Simulation summary

Na2Sb2SeS3 (#6) by HSE06 => median optical transition energy E_med 4.570 eV, mixing energy relative to NaSbSe2 and NaSbS2 in the R-3m structure -2.089 meV/atom
wolframite-type GaTaO4 (P2/c) by PBEsol => shear modulus (VRH average) 89.14 GPa, Young's modulus (Voigt–Reuss–Hill average) 234.6 GPa, ν (Hill average) 0.316